Task: estimate the TPSS result for FeSi (space group P63/mmc) (started as wurtzite) (remark: doubtful: it includes the strain energy of another functional's geometry).
Answer: total-energy difference E − E_P213 838.1 meV per atom